r²SCAN predicts that H trapped at a vacancy of Ti in TiTaN2 (I41/amd) (H next to 1 N, host N displaced off the lattice sites) (remark: the real crystal is probably full of vacancies, unlike this ideal one) has a smallest ħω of the three localized H modes in a rigid host lattice of 130 meV, an energy quantum of the second-highest of the three localised hydrogen vibrations with the host held fixed of 141 meV and a ħω_max of the three H modes (fixed host) of 403 meV.